Simulation summary

Calculations on a Cl atom (bonded to Al; accepting an H bond from O) of intact adsorbed AlMe2Cl on α-quartz SiO2(10-10) with 7.6 vicinal silanols per nm² (coverage 0.76 per nm²) with r2SCAN ΔSCF on r2SCAN+rVV10 geometries (remark: its lab check passed, but had no case like this) yield a Cl 2p3/2 core-level binding energy (CLBE, from the surface's pre-adsorption vacuum level, aligned to one measured peak) of 204.40 eV.
Calculations on a Cl atom (in C2H6ClSi; bonded to Si; accepting an H bond from O) of reacted SiMe2Cl2 (split into C2H6ClSi (on O) and Cl (on Hf)) on a-HfO$_2$ (6.7 OH/nm²) (coverage 0.84 per nm²) with HSE06 ΔSCF on r2SCAN+rVV10 geometries (remark: its lab check passed, but had no case like this; one small patch, and a learned potential made the glass; other products may be lower) yield a Cl 2p3/2 core-level binding energy (CLBE, from the surface's pre-adsorption vacuum level, aligned to one measured peak) of 204.30 eV.
Calculations on a Cl atom (bonded to 3 F, and to O of the surface) of intact adsorbed ClF3 on bare anatase-phase TiO$_2$ (101) substrate (coverage 0.86 per nm²) with r2SCAN ΔSCF on r2SCAN+rVV10 geometries (remark: its lab check passed, but had no case like this; at best metastable, as a reacted form is lower; less sure, as electrons probably drifted into a level that the hole pulls down; functionals disagree widely) yield a Cl 2p3/2 core-level binding energy (CLBE, from the surface's pre-adsorption vacuum level, aligned to one measured peak) of 209.48 eV.